crystal  symmetry  functional  calculated gap between filled and empty bands at the mesh's k-points, which can be wider than the band gap (0 if under 0.1 eV) [eV]
Be4CrAl intermetallic  P-3m1  PBE  0.00
europium cobalt carbide EuCo4C4  P4_2/nmc  PBE+U  0.00